compound; symmetry; case; functional; result
Sc2TeSe; R-3m; -; PBEsol; "elastic stiffness coefficient c13 59.49 GPa; elastic stiffness coefficient c33 124.3 GPa; elastic stiffness coefficient c44 60.52 GPa; Poisson's ratio (Hill) 0.296; polycrystalline longitudinal sound velocity 4.796 km/s; S-wave velocity of the polycrystalline material 2.579 km/s"
LuYH2O2S2; Pm; -; LAK; average electron effective mass 1.28 m₀
Al2AgLiS4; I-4; -; r²SCAN; average electron effective mass 0.30 m₀
(11-20)-oriented Ni2Co2Fe surface; R3m; 3.7 Å film; MEAM (force field); surface energy γ 2.09 J/m2